According to PET-OMat-S (machine-learned potential), CoMo₂NiSi₂ (space group F4̄3m, No. 216) has a longitudinal acoustic velocity (polycrystalline average) of 5.720 km/s, a transverse wave speed c_T in a polycrystalline solid of 2.396 km/s and a Debye temperature from elastic wave velocities of 331.9 K.

According to rev-vdW-DF2, S₂Te₄V₃ (space group P3m1, No. 156) (non-spin-polarized) has a density of states within about 0.4 eV of the Fermi energy of 0.936 states/eV per atom and a relative energy vs. FM start of 21.58 meV per V atom.

At the optB86b-vdW level, AgAuCs₂S₂ (space group Ama2, No. 40) (remark: doubtful: it includes the strain energy of another functional's geometry) shows a formation enthalpy of -0.7 eV/atom.

According to PET-OMat-S (machine-learned potential), Ta₇W (space group C2/m, No. 12) has a cell volume per atom of 18 Å^3/atom.

At the hybrid DFT (HSE06) level, Au₂SrZn₂ (space group P4/nmm, No. 129) (remark: doubtful) shows a density of states within about 0.2 eV of the Fermi energy of 0.387 states/eV per atom.

At the OFR2 level, Pd7Sn (space group Fm-3m) shows a density of states within about 0.2 eV of the Fermi energy of 1.171 states/eV per atom.

According to OFR2, Na₂O₆RuSc (space group P4/mmm, No. 123) (67% unlike-species pairs, P4/mmm ordering) has a net spin moment of 0.1 μB per atom.

At the DFT (r2SCAN) level, Rb3RhO4 (space group I4/mmm) shows a maximum atom-resolved spin moment of 0.931 μ_B.

At the MACE-MPA-0 (machine-learned potential) level, GdO₄Y (space group Cm, No. 8) shows a softest optical mode frequency at q = 0 (negative if unstable) of 109.7 cm-1.

At the DFT (r2SCAN) level, Ir₃Y₂Zr (space group P4/mmm, No. 123) (-2% (001) biaxial strain) shows a ⟨σ_∥⟩ (tension positive) of -5.582 GPa.

According to DFT (r2SCAN), BiZnSbO (space group P4/nmm) (on the lattice of YZnSbO) has a density of states within about 0.2 eV of the Fermi energy of 0.132 states/eV per atom.

At the hybrid DFT (HSE06) level, AgAs₂Cs₅ (space group R3̄m, No. 166) shows a formation enthalpy of -0.4 eV/atom.